K2GeSnBi2 (space group P3m1); GGA-PBEsol; calculated density: 5.350 g/cm³; avg. NN distance r_NN: 3.103 angstrom; a: 4.349 angstrom; c-axis length: 13.03 angstrom; mean distance d_avg of the 3 nearest atoms from the Ge site: 2.850 angstrom
Ba4PO (space group P2/m); r2SCAN meta-GGA; calculated density: 4.010 g/cm³; avg. NN distance r_NN: 2.897 angstrom; a: 7.444 angstrom; b lattice parameter: 4.308 angstrom; c-axis length: 8.011 angstrom; lattice angle β of the conventional cell: 106.0 deg
LaAuZn2Sn (space group Imm2); r2SCAN meta-GGA; calculated density: 8.902 g/cm³; avg. NN distance r_NN: 2.733 angstrom; a: 4.470 angstrom; b lattice parameter: 4.471 angstrom; c-axis length: 10.93 angstrom; mean distance d_avg of the 5 nearest atoms from the Sn site: 2.725 angstrom
W2Mo (space group Fmmm); r2SCAN meta-GGA; calculated density: 16.22 g/cm³; avg. NN distance r_NN: 2.736 angstrom; a: 3.162 angstrom; b lattice parameter: 4.475 angstrom; c-axis length: 13.41 angstrom; mean distance d_avg of the 14 nearest atoms from the W site: 2.921 angstrom